{"formula": "LaCrO4Cl", "sg": "P21/c", "xc": "r2SCAN+U with independent particles and r2SCAN+U's gap", "spread of the onset of absorption between polarisations [eV]": 0.08, "electronic permittivity by independent particles": 4.86, "absorption coefficient at 589 nm [per μm]": 0.00, "limiting solar efficiency of a film 50 nm thick [%]": 4.3}
{"formula": "In5SnSb3Te", "sg": "P1", "xc": "Boltzmann equation in r2SCAN+rVV10", "share of the lattice thermal conductivity that is tunnelling between modes at 300 K by the Boltzmann equation in r2SCAN [%]": 2.00, "mean width of the phonons, as a share of their frequency, at 300 K by the Boltzmann equation in r2SCAN [%]": 1.40}
{"formula": "RhCu4", "sg": "R-3m", "xc": "r2SCAN", "bulk modulus [GPa]": 183}
{"formula": "Gd2W2O9", "sg": "P21/c", "xc": "r2SCAN+U", "lowest optical vibration at Γ [cm⁻¹]": 47}
{"formula": "rock-salt LiCl", "xc": "Boltzmann equation in r2SCAN", "mean width of the phonons, as a share of their frequency, at 300 K by the Boltzmann equation in r2SCAN [%]": 20.39}
{"formula": "LiLa(CN2)2", "sg": "P21/m", "xc": "r2SCAN", "formation energy [eV/atom]": -0.88}
{"formula": "Mg2Ge3O8", "sg": "P63mc", "xc": "r2SCAN", "density [g/cm³]": 4.91, "energy above competing phases [meV/atom]": 55, "cohesive energy [eV/atom]": 5.08}
{"formula": "Cu2Cr3TiSe8", "sg": "R-3m", "xc": "r2SCAN", "mean ε2 of the transitions between bands from 800 to 2500 nm": 8.9, "mean absorption of a small sphere in water from 700 to 1350 nm [μm² per μm³]": 5.0, "mean absorption of a small sphere in water from 400 to 700 nm [μm² per μm³]": 13.2}
{"formula": "Sr2Pd", "sg": "C2/m", "xc": "r2SCAN+rVV10", "density [g/cm³]": 4.38, "energy above competing phases [meV/atom]": 14, "cohesive energy [eV/atom]": 3.20, "states at Fermi level [per eV per atom]": 0.51}
{"formula": "Pb2MgUO6", "sg": "P21/c", "xc": "HSE06", "calculated least direct gap [eV]": 2.81}
{"formula": "Sr2Al2SiO7", "sg": "Cmm2", "lab value": "Sr2Al2SiO7 (tetragonal, P-421m): optical gap 5.72 eV (powder, host absorption edge, undoped, diffuse reflectance)", "xc": "r2SCAN", "calculated band gap [eV]": 4.82}
{"formula": "La4Ce7O20", "sg": "P-1", "xc": "r2SCAN", "shear modulus [GPa]": 64, "Young's modulus [GPa]": 170}
{"formula": "Mn6Si2B", "sg": "P-62m", "xc": "r2SCAN", "ratio of the second-greatest to the greatest of the three principal plasma energies": 0.58, "share of sunlight that a flat surface absorbs [%]": 45, "transmittance of daylight through a film 200 nm thick [%]": 0.00, "plasmonic quality −ε1/ε2 at 555 nm": 0.03, "reflectance at 555 nm [%]": 51, "contrast of the reflectance between polarisations at 555 nm [points]": 0}
{"formula": "ordered Hf0.75Zr0.25O2 (1-11)", "sg": "P1", "xc": "r2SCAN", "remark": "may be polar", "surface energy [J/m2]": 1.64}
{"formula": "ZrCu2Zn", "sg": "Fm-3m", "xc": "phonons alone in r2SCAN, at 300 K", "mean free path of electrons at 300 K in r2SCAN, with any correction for spin-orbit coupling [nm]": 7.8, "phonon-limited resistivity at 300 K in r2SCAN, with any correction for spin-orbit coupling [μΩ cm]": 20.60}
{"formula": "CsPt2Bi2 (105)", "sg": "I4/mmm", "xc": "r2SCAN+rVV10", "work function [eV]": 3.03}